Calculated properties

With r²SCAN+rVV10, we obtain for Cs₂CdSnO₄ in I4̄ a shear modulus μ of 16 GPa and an E-modulus of 43 GPa.
Calculations on PrFeGe₂O₇ in P2₁/c with r²SCAN+U yield a shear modulus μ of 57 GPa and an E-modulus of 152 GPa.